First-principles data

We ran DFT-PBEsol on zinc-site copper in CsCl-type ZrZn (1 of 16 replaced) and found that its N(E) within ~0.4 eV of EF is 0.602 states/eV per atom. When a neutral hafnium vacancy defect (next to 4 C and 2 N) in monoclinic Hf₅C₄N [C2/m] (supercell size: 30 atoms) is calculated with HISS, the N(E) within ~0.4 eV of EF is 0.166 states/eV per atom. When an isolated sheet of ZrReSe₄ is calculated with DFT-HSE06, the N(E) within ~0.4 eV of EF is 0.311 states/eV per atom. When monoclinic Ga₁₂Al₆O₂N₁₃As₃ [Cm] (pair in the close arrangement) is calculated with DFT-HSE06, the N(E) within ~0.4 eV of EF is 0.059 states/eV per atom.